DFT results

orthorhombic magnesium orthosilicate (Mg₂SiO₄) in Cmc2₁, orthorhombic by HSE06 => calculated band gap 6.75 eV [measured: Mg2SiO4 (forsterite, Pnma): band gap 8.4 eV (single crystal)]
orthorhombic strontium cerate (SrCeO₃) in Pnma, orthorhombic by HSE06 => volume 15.8 Å³ per atom